## TaHfN2 in P3m1
PBEsol results
density of states within about 0.4 eV of the Fermi level: 0.585 states/eV per atom

## Cd2MnO4 in Fmmm
r2SCAN results
largest spin moment on one atom: 2.701 μB

## CdI2-type PtSe2, (0001) biaxial strain, ε_∥ = +2.4%, ε_⊥ = 0
PBE+D3(BJ) results
lowest optical phonon at the zone centre (negative if imaginary): 151.3 cm⁻¹

## MoS3SeW in P3m1, -1.5% (0001) biaxial strain
GW (G₀W₀@PBE) results
remark: doubtful
theoretical band gap: 1.22 eV